First-principles data

r2SCAN+rVV10 predicts that lead lanthanum titanium oxide (PbLa2TiO6) in R-3, rhombohedral has an enthalpy of formation of -3.09 eV/atom.
DFT (LDA) predicts that GaAlB2As4 in Amm2 has an enthalpy of formation of 0.00 eV/atom.
DFT-r2SCAN gives strontium palladium arsenide (Sr3PdAs4) in Immm, orthorhombic (+2.4% biaxial (001) strain at constant perpendicular cell length) (remark: without LO-TO splitting) a highest optical phonon frequency at Γ of 214 cm^-1.
DFT-r2SCAN gives TiSiC2 in P-4m2, tetragonal (ε_[001] = -2%, uniaxial) an energy difference ΔE with respect to the unstrained lattice of 3.339 meV atom⁻¹ and a uniaxial normal stress (compression negative) of -4.382 GPa.
DFT-HSE06 predicts that Ti6Al2O in Fm-3m has an enthalpy of formation of -0.89 eV/atom.
DFT-HSE06 gives BaSrAuAs in F-43m a second-order elastic constant C44 of 17.15 GPa, a Poisson's ratio (Hill) of 0.258, a polycrystalline longitudinal sound velocity of 3.212 km s⁻¹, a speed of sound (shear waves, polycrystal) of 1.835 km s⁻¹ and a θD from elastic constants of 195.5 K.
DFT-HSE06 gives Ti2AlN MAX phase ((0001) biaxial strain, ε = -1%) a near-Fermi-level density of states (DOS, window half-width ≈ 0.2 eV) of 0.344 states/eV per atom, an energy difference ΔE with respect to the unstrained lattice of 3.013 meV atom⁻¹ and a mean in-plane stress (negative in compression) of -3.854 GPa.
DFT-r2SCAN gives BaSrN6Cl2 in Pm, monoclinic an enthalpy of formation of -1.05 eV/atom.